DFT results

Within HSEsol, neutral Mn on the Ga site in GaHf2Mn3 in R-3m, rhombohedral (24-atom simulation cell) is found to have a density of states within about 0.4 eV of the Fermi energy of 0.543 states/eV per atom, a near-EF spin polarization of -24.52 % and a largest atomic spin magnetic moment of 3.344 Bohr magnetons.
Within DFT-PBEsol, ordered LaRuSn0.25Ge0.25Si0.5 in I4mm, tetragonal is found to have a volume per atom of 21.8 Å³/atom.